Au3CuTiZr (space group Imm2, No. 44) by BEEF-vdW (remark: doubtful: it includes the strain energy of another functional's geometry) → heat of formation -0.3 eV/atom
Ta8AgAu3 (space group P1) by PET-OMat-S (machine-learned potential) → G_Hill 47.30 GPa, VRH-averaged elastic modulus E 129.6 GPa, highest Γ-point phonon frequency of the simulation cell 171.7 cm⁻¹, energy of mixing ΔE_mix (reference states: Ta2Au and Ta2Ag, both in space group C2/m) -1.547 meV per atom, Poisson's ratio (Hill) 0.370, longitudinal wave velocity of the polycrystalline aggregate 3.730 km/s